First-principles data

r2SCAN meta-GGA run on CoPdNi₄ (space group P3m1), uniaxial strain ∥ [11-20]: +1.2% finished: ⟨ε⊥⟩ = -0.367 %